trigonal Nb₆C₅N (P-31m), (10-10) surface plane, 13.8 Å film by PET-OMat-S (machine-learned potential) -> surface energy 3.0 J/m²